First-principles data

We ran DD-RSH-CAM on interstitial F (Fᵢ) in ZrO₂ in #29 (remark: this charge state isn't settled) and found that its nearest-neighbor F-Zr distance (charge state +3) is 2.13 Å.
When a F dopant on an O site (FO) in HfZrO₄ in #2 (at the 2i position of the ordered alloy, a site surrounded by 1 Hf, 2 Zr and 1 O atoms at 2.20 Å on average) is calculated with hybrid DFT (HSE06), the nearest-neighbor F-Zr distance (charge state +1) is 2.17 Å, the displacement of F from the lattice site in charge state +1 is 0.07 Å, the nearest-neighbor F-Hf distance (charge state 0) is 2.17 Å and the displacement of F from the lattice site in charge state 0 is 0.06 Å.